{"formula": "RhCoY₆", "sg": "#31", "xc": "DFT (r2SCAN)", "Y 4d electron count per atom (filled states)": 2.0, "Y 4d-band center vs. E_F (occupied states) [eV]": -1.40, "Co 3d electron count per atom (filled states)": 7.9, "Co 3d-band center vs. E_F (occupied states) [eV]": -1.63, "Rh 4d electron count per atom (filled states)": 8.4, "Rh 4d-band center vs. E_F (occupied states) [eV]": -2.70}
{"formula": "Zn₃AgSc₆", "sg": "#11", "xc": "DFT (r2SCAN)", "Fermi-level density of states [per eV per atom]": 0.81}
{"formula": "Pd8GaBi2", "sg": "C2/m", "xc": "DFT (r2SCAN)", "shortest Pd–Ga bond length [Å]": 2.57, "shortest Pd–Bi bond length [Å]": 2.72}
{"formula": "Al₈Pd₄Sr", "sg": "#139", "xc": "DFT (r2SCAN)", "G-modulus [GPa]": 73.0, "Young modulus [GPa]": 182, "Poisson's ratio ν": 0.25, "crystal density [g/cm3]": 5.64, "bulk modulus under hydrostatic loading [GPa]": 119, "A^U": 0.18}
{"formula": "CuCa₂", "sg": "#62", "xc": "DFT (r2SCAN)", "Fermi-level density of states [per eV per atom]": 0.71}
{"formula": "Nb₃AsTe₃", "sg": "#176", "xc": "DFT (r2SCAN)", "bare intraband plasma frequency ħω_p [eV]": 1.63, "minimum unscreened plasma energy over polarizations [eV]": 1.25, "lowest plasmon frequency [eV]": 19.18, "solar absorptance of an opaque sample [%]": 55, "luminous transmittance of a 10 nm thick film [%]": 35, "spectral width of the indefinite-permittivity range [eV]": 0.00}
{"formula": "MnY₃Li₃S₈", "sg": "#166", "xc": "hybrid DFT (HSE06)", "calculated E_g [eV]": 1.21}
{"formula": "Cr₄AuSe₈", "sg": "#216", "xc": "DFT (r2SCAN)", "Bader partial charge averaged over Au sites [e]": 0.12, "Bader partial charge averaged over Cr sites [e]": 1.22, "Bader partial charge averaged over Se sites [e]": -0.63}
{"formula": "Zn₆PtSr₂", "sg": "#164", "xc": "DFT (r2SCAN)", "bare intraband plasma frequency ħω_p [eV]": 4.62, "minimum unscreened plasma energy over polarizations [eV]": 4.35, "lowest plasmon frequency [eV]": 11.05, "quasi-static Q_LSPR (−ε_1/ε_2) at 633 nm": 0.84, "solar absorptance of an opaque sample [%]": 28, "luminous transmittance of a 10 nm thick film [%]": 27}
{"formula": "Zn₄CoZr₅", "sg": "#123", "xc": "DFT (r2SCAN)", "Fermi-level density of states [per eV per atom]": 0.48}
{"formula": "NH4Ni(HCO2)Cl2", "sg": "C2/c", "xc": "r²SCAN+U+rVV10", "VB effective density of states at 300 K [cm^-3]": 5.2e+19, "E(VB) − E(VB−1) in the spin channel of the valence-band maximum [eV]": 0.22, "energy separation between the spin-up and spin-down valence-band maxima [eV]": 0.90}
{"formula": "Pt₂Ni₁₂Si₇", "sg": "#174", "xc": "DFT (r2SCAN)", "Fermi-level density of states [per eV per atom]": 0.38}
{"formula": "ScCoNaCl₆", "sg": "#163", "xc": "r²SCAN+U", "absolute value of the nuclear quadrupole coupling constant of cobalt [MHz]": 83.2, "frequency of the uppermost Co NQR line [MHz]": 17.8, "principal component of the electric field gradient at the scandium site [×10²¹ V/m²]": 0.48, "asymmetry parameter of the electric field gradient at Sc": 0.00, "absolute value of the nuclear quadrupole coupling constant of scandium [MHz]": 2.56, "frequency of the uppermost Sc NQR line [MHz]": 0.548}
{"formula": "RbAs₄F₁₃", "sg": "#82", "xc": "hybrid DFT (HSE06)", "calculated E_g [eV]": 6.93}
{"formula": "AuRb₅P₂", "sg": "#194", "xc": "r²SCAN+rVV10", "shortest Au–P bond length [Å]": 2.39, "shortest Rb–P bond length [Å]": 3.33, "shortest Rb–Au bond length [Å]": 3.38}
{"formula": "AgBa₂Ge₃", "sg": "#70", "xc": "DFT (r2SCAN)", "first-neighbor distance r(Ge–Ge) [Å]": 2.50, "shortest Ag–Ge bond length [Å]": 2.62, "shortest Ba–Ge bond length [Å]": 3.42}
{"formula": "NbHg₂F₆", "sg": "#162", "xc": "r²SCAN+rVV10", "orbital-resolved DOS at E_F for Hg 5d (eV⁻¹ per Hg atom)": 0.009, "orbital-resolved DOS at E_F for Nb 4d (eV⁻¹ per Nb atom)": 0.008, "orbital-resolved DOS at E_F for F 2p (eV⁻¹ per F atom)": 0.006}
{"formula": "AlNi₃Ta₂", "sg": "#194", "xc": "DFT (r2SCAN)", "Ta 5d electron count per atom (filled states)": 4.1, "Ta 5d-band center vs. E_F (occupied states) [eV]": -2.45, "Ni 3d electron count per atom (filled states)": 8.8, "Ni 3d-band center vs. E_F (occupied states) [eV]": -2.49, "Al 3p electron count per atom (filled states)": 2.6, "Al 3p-band center vs. E_F (occupied states) [eV]": -3.71}
{"formula": "Ir₂CaSr₃O₉", "sg": "#14", "xc": "DFT (r2SCAN)", "volume magnetization μ_0M [T]": 0.24, "electron spin polarisation at ε_F [%]": -100}
{"formula": "Rb3Y3TiSe8", "sg": "R-3m", "xc": "r²SCAN+rVV10", "Rb 4p electron count per atom (filled states)": 6.0, "band center ε_4p − E_VBM of occupied Rb states [eV]": -10.71, "Y 4d electron count per atom (filled states)": 1.8, "Ti 3d electron count per atom (filled states)": 2.5, "band center ε_3d − E_VBM of occupied Ti states [eV]": -2.29, "Se 4p electron count per atom (filled states)": 4.8}
{"formula": "filled β-cristobalite-type TaCsN₂", "sg": "#227", "xc": "DFT (r2SCAN)", "electron effective mass m* [m_0]": 0.48}
{"formula": "PtPdS₄", "sg": "#12", "xc": "hybrid DFT (HSE06)", "calculated direct band gap [eV]": 1.52, "calculated energy gap including spin-orbit interaction [eV]": 1.13, "calculated minimum vertical band gap in the presence of SOC [eV]": 1.53}
{"formula": "Fe₃IBr₇", "sg": "#1", "xc": "r²SCAN+U+rVV10 shifted to the HSE06 gap", "n (E ∥ a, λ = 589 nm)": 2.65, "index of refraction at 589 nm along a principal axis tilted 16° from b": 2.96, "n(589 nm) at 45° from c": 3.03}
{"formula": "CaRh3ZnSi", "sg": "P-6m2", "xc": "DFT (r2SCAN)", "interband contribution to ε_2 at 0.5 eV": 46, "interband contribution to ε_2 at 0.75 eV": 46, "interband contribution to ε_2 at 1 eV": 45, "interband contribution to ε_2 at 1.25 eV": 32, "interband contribution to ε_2 at 1.5 eV": 19, "interband contribution to ε_2 at 2 eV": 13}
{"formula": "Mg2PdPt", "sg": "Fm-3m", "xc": "DFT (r2SCAN)", "formation enthalpy [eV atom⁻¹]": -0.82}
{"formula": "AuPd₁₂Mg₃", "sg": "#123", "xc": "DFT (r2SCAN)", "density of states at the Fermi level with spin-orbit coupling [per eV per atom]": 0.95}
{"formula": "TiRuRhSn", "sg": "F-43m", "case": "119Sn Mössbauer spectrum", "xc": "DFT (r2SCAN)", "tin isomer shift referenced to SnO₂ or CaSnO₃ [mm/s]": 1.22, "tin quadrupole splitting Δ [mm/s]": 0.00}
{"formula": "SnGaPd₄La₂", "sg": "#164", "xc": "DFT (r2SCAN)", "interband contribution to ε_2 at 0.5 eV": 83, "interband contribution to ε_2 at 0.75 eV": 33, "interband contribution to ε_2 at 1 eV": 19, "interband contribution to ε_2 at 1.25 eV": 10, "interband contribution to ε_2 at 1.5 eV": 8.2, "interband contribution to ε_2 at 2 eV": 7.1}
{"formula": "CrCs₂Cl₄", "sg": "#64", "xc": "r²SCAN + SOC", "anisotropy constant K [MJ/m³]": 0.00, "anisotropy energy E_ani [meV per magnetic atom]": 0.00, "spin magnetization [T]": 0.21}
{"formula": "Zr2Be2Al", "sg": "P4/mbm", "xc": "DFT (r2SCAN)", "Zr 4d electron count per atom (filled states)": 2.9, "Zr 4d-band center vs. E_F (occupied states) [eV]": -1.77, "Al 3p electron count per atom (filled states)": 2.2, "Al 3p-band center vs. E_F (occupied states) [eV]": -2.58}
{"formula": "NaNS₂O₄F₂", "sg": "#14", "xc": "DFT (r2SCAN)", "F 2p electron count per atom (filled states)": 5.4, "band center ε_2p − E_VBM of occupied F states [eV]": -4.79}
{"formula": "C₄H₁₂Cl₄FeN", "sg": "#28", "xc": "r²SCAN+rVV10", "electron effective mass for density of states calculations [m_0]": 10, "conduction band effective density of states N_c at 300 K [cm^-3]": 8.2e+20, "ΔE to next CB (same spin) [eV]": 0.00, "effective mass of a hole (m*_h) [m_0]": 4.8, "hole DOS effective mass [m_0]": 6.5, "VB effective density of states at 300 K [cm^-3]": 4.1e+20}